Computed values

bare W(110), (cyclopentadienyl)tris(dimethylamido)hafnium adsorbed on a full inhibitor layer of 1,3-dimethylimidazol-2-ylidene (bound by IMe → C5H7N2* + ½ H2; 3.4 per nm²), less one molecule per cell,, 1.48 nm² cell; rev-vdW-DF2//r2SCAN+rVV10 (remark: not checked against measurements; its electronic state is in doubt); molecular adsorption energy (negative if bound): -0.82 eV
initially clean Ru(0001) after adsorption of 4.0 H atoms per nm², 0.76 nm² cell; r2SCAN+rVV10; mean Bader charge before the modification (surface Ru bonded to 1 H of the added atoms): -0.06 e; mean Bader charge after the modification (surface Ru bonded to 1 H of the added atoms): 0.03 e; mean length of the intact back bonds to Ru before the modification (surface Ru bonded to 1 H of the added atoms): 2.656 Å; mean length of the intact back bonds to Ru after the modification (surface Ru bonded to 1 H of the added atoms): 2.662 Å
an adatom of Ti on free-standing monolayer 2H-MoTe2; r2SCAN+rVV10; most stable charge with Fermi level in mid gap: 1 e
non-crystalline Al2O3 with 7.2 surface OH groups per square nanometer, reaction C5H9O2* + H2 → tBuCOOH + H* at a full inhibitor layer of pivalic acid (bound by tBuCOOH + OH* → C5H9O2* + H2O; 3.6 per nm²), 1.11 nm² cell, gas at 10 Pa; transition-state theory on ωB97M-V//r2SCAN+rVV10 (remark: r2SCAN+rVV10 missed its lab check on layers' densities and losses; a higher saddle may lie on the way; one patch of a glass that a learned potential made; the slab has a lower form); Arrhenius activation energy of the reaction from the adsorbed state (250 °C): 1.25 eV; log10 of the rate constant of the reaction from the adsorbed state in s⁻¹ (250 °C): -3.0; log10 of the reverse rate constant in s⁻¹ (250 °C): 9.4; log10 of the reaction probability per collision (250 °C): -18.5
gas-phase reaction HfCpCl3 + cyclo[NHSiH2NHSiH2] → Hf(cyclo[NSiH2NHSiH2])Cl3 + CpH, second reactant: a molecular model of a silazane ring of two Si; surface modeled: silicon nitride; r2SCAN-D4//ωB97X-D3(BJ) (remark: not checked against measurements; a structure keeps a stray imaginary mode); activation enthalpy at 298 K (from separated reactants, singlet path): 91.4 kJ/mol
Sn substituting for Co at the Σ11 (113)[1-10] symmetric tilt grain boundary in fluorite CoSi2, one solute atom per 0.94 nm²; DFT-r2SCAN (remark: not checked against measurements); segregation energy from a substitutional site in bulk CoSi2 (negative if bound) (most stable site): -0.96 eV
gaseous GeBrI2, name: bromodiiodogermyl radical; CCSD(T)//ωB97X-D3(BJ) (remark: not checked against measurements); vertical ionization energy: 8.39 eV; adiabatic ionization energy: 7.70 eV; adiabatic electron affinity: 3.80 eV
cubic GaP, point defect W_Ga, net spin 2 μB at charge +1 and 1 μB at charge 0; HISS (remark: such values missed their lab check); emission width at 0 K (electron capture at charge +1): 0.13 eV; emission width at 0 K (hole capture at charge 0): 0.13 eV
orthorhombic TiSi (space group Pnma), substrate-free layer, 0.73 nm thick, parallel to the (010) plane, 4 atomic layers, 300 K, current along [001]; PBEsol on rescaled r2SCAN geometries (remark: not checked against measurements); ballistic conductance per width: 2.51 G₀/nm; ballistic conductance per cross-sectional area: 0.269 ×10¹⁵ S/m²; ratio to the bulk's ballistic conductance per area: 1.10; ratio to the bulk's conductivity (at the same constant relaxation time): 0.568
Hf0.5Zr0.5O2:Ti (6.25 cat%) in the monoclinic P21/c phase, clamped to the polar phase's (111) plane at 0% biaxial strain, in its own lowest orientation, one quasi-random Hf15Zr15Ti2O64 cell; HSE06 on r2SCAN+rVV10 geometries (remark: not checked against measurements; the monoclinic phase is strongly distorted); highest filled level relative to the polar Pca21 film's (aligned at the anions): -0.17 eV; lowest empty level relative to the polar Pca21 film's (aligned at the anions): 0.15 eV
AlI3* → AlI2* + I* on Al/Sc-terminated Al3Sc(111); RPBE//rev-vdW-DF2; activation barrier from the adsorbed reactant: 0.14 eV; energy of the transition state relative to the gas-phase reactant: -1.13 eV
zinc-blende-type Al0.83Sc0.17N alloyed with Y at a cation fraction of 2.08%, stress-free, one quasi-random Al39Sc8YN48 cell; r2SCAN+rVV10; volume per cation site: 22.27 Å³
CuAl2 (space group I4/mcm), Sn on Cu's site, rich limits set by the pure elements or spontaneous vacancies, ignoring other compounds; RPBE on r2SCAN geometries (remark: not checked against measurements); solution energy (Cu-rich, Sn from bulk Sn): 1.87 eV; solution energy (Al-rich, Sn from bulk Sn): 1.41 eV
free-standing (101) slab of polar orthorhombic (Pca21) ZrO2 with 8 cation layers, polar axis c, in-plane lattice relaxed, with areas as cut, with 1 × (OH⁻ added on the positive face and H⁺ added on the negative face) per 37 Å² cell; LDA on r2SCAN+rVV10 geometries (remark: not checked against measurements; rough, as the bare film leaves this phase); energy change from the bare film (per pair of charges put on the faces, taking up H2O, negative if favorable): -3.259 eV
CdS (space group P63mc), slip by 1/3[-1-123] on (11-22), between atomic planes 1.34 Å apart; DFT-r2SCAN (remark: not checked against measurements); unstable stacking fault energy (relaxed only along the normal): 957 mJ/m²; fraction of the slip at the energy's maximum (relaxed only along the normal): 0.75; greatest restoring stress (relaxed only along the normal): 8.33 GPa
gaseous Zr(CH2tBu)Cl3⁺, doublet, rearranged, cation of: trichloro(neopentyl)zirconium; ωB97X-D3(BJ); Hirshfeld charge on the Zr atom: 0.64 e; Hirshfeld charge on each Cl atom: -0.09 e; Hirshfeld spin population on the Zr atom: 0.15; lowest Hirshfeld spin population on one Cl atom: 0.01; highest Hirshfeld spin population on one Cl atom: 0.03
cubic MgO (space group Fm-3m), point defect Ce_Mg, with the pure elements as reservoirs; rev-vdW-DF2 with HSE06 band edges (remark: an unsure finite-size correction; not checked against measurements); formation energy with Fermi level in mid gap: 1.75 eV; most stable charge with Fermi level in mid gap: 2 e
F_O in a-InGaZnO4, at an O site originally bonded to Ga at 1.82 Å, Zn at 2.01 Å, In at 2.11 Å; DFT-HSE06 (remark: a learned potential made the glass; not checked against measurements; one site in one model); reaction energy of filling the O vacancy (negative if favourable) (from ½F2, charge 0 when empty and +1 when filled, Fermi level at the conduction band minimum): -4.05 eV; reaction energy of filling the O vacancy (negative if favourable) (from ½F2, charge +2 when empty and +1 when filled, Fermi level at the conduction band minimum): -4.51 eV
amorphous Si3N4 with 4.3×10¹⁴ cm⁻² NH2 and 4.3×10¹⁴ cm⁻² NH, 1,2-ethanedithiol adsorbed, 1.16 nm² cell; transition-state theory on rev-vdW-DF2//r2SCAN+rVV10 (remark: not checked against measurements; one patch of a glass that a learned potential made; the slab has a lower form); Arrhenius activation energy of molecular desorption (250 °C): 0.63 eV; log10 of the rate constant of molecular desorption in s⁻¹ (150 °C): 9.0; log10 of the rate constant of molecular desorption in s⁻¹ (250 °C): 10.4; log10 of the rate constant of molecular desorption in s⁻¹ (350 °C): 11.4; log10 of the rate constant of molecular desorption in s⁻¹ (450 °C): 12.1
one H2 molecule on free-standing pristine monolayer InSe; rev-vdW-DF2 on r2SCAN+rVV10 geometries (remark: r2SCAN+rVV10 missed its lab check on the few such cases measured; partly strain, at r2SCAN+rVV10's lattice constant); energy relative to the free gas (at the transition state for passing through): 1.69 eV; barrier to pass through the sheet from its physisorption well: 1.73 eV; barrier from its well within the opening to the highest point of its way through: 1.12 eV
gas-phase reaction GaMe2Ph → GaMe2 + Ph; PBE0-D3(BJ) (remark: not checked against measurements); bond dissociation enthalpy at 298 K: 352.0 kJ/mol; reaction entropy at 298 K and 1 bar: 177 J/(mol K)
gaseous InHI2; PBE0-D3(BJ); dipole moment: 1.57 D; HOMO energy: -7.65 eV; theoretical HOMO-LUMO gap: 5.49 eV; zero-point energy: 18.8 kJ/mol; standard entropy at 298 K: 347 J/(mol K); harmonic wavenumber of the strongest infrared band: 465 cm-1
product complex of the gas-phase silylation Cu(hfac)(vtms) + SiH4 → Cu(SiH3)(vtms) + Hhfac, singlet; Hhfac: hexafluoroacetylacetone (enol), hfac: hexafluoroacetylacetonate, vtms: vinyltrimethylsilane, SiC5H12; PBE0-D3(BJ)//ωB97X-D3(BJ) (remark: not checked against measurements); enthalpy at 298 K relative to the separated reactants: 105.5 kJ/mol
4H-SiC, vacancy-mediated B diffusion on the C sublattice, path: the lowest for long-range travel within one plane, charge -1; DFT-r2SCAN (remark: a rival form or path lies close; not checked against measurements); migration barrier at a hydrostatic volume change of -1.5%: 4.246 eV; migration barrier at a hydrostatic volume change of +1.5%: 4.173 eV; migration barrier at -2% biaxial strain in the (001) plane: 4.585 eV; migration barrier at +2% biaxial strain in the (001) plane: 3.918 eV; migration barrier at -1% strain under uniaxial stress along [100] in the most favourable orientation: 4.174 eV; migration barrier at +1% strain under uniaxial stress along [100] in the most favourable orientation: 4.096 eV